Simulation summary

Sr2SiGeS6 in Fm-3m, #225 was studied in DFT (r2SCAN) (remark: doubtful: the cell and its end members may not have kept one structure), where its alloy formation enthalpy from the Pm-3m parent compounds SrSiS3 and SrGeS3 equals -11.43 meV per atom.